| compound | system | theory | remark | V_O filling energy per ½Cl2 (charge 0 vacant, +1 occupied, ε_F at the CBM, negative if energy is released) [eV] | V_O filling energy per ½Cl2 (charge +2 vacant, +1 occupied, ε_F at the CBM, negative if energy is released) [eV] |
|---|---|---|---|---|---|
| substitutional Cl on the O site in amorphous Ga-Zn-O (Ga:Zn = 1:2) | O site, originally CN = 3 with r(O–Ga) = 1.86, 1.88 Å and r(O–Zn) = 1.96 Å | HSE06 (relaxed in HSE06) | a learned potential made the glass; not checked against measurements; one site in one model; includes a lasting rearrangement of the glass | -1.70 | -2.79 |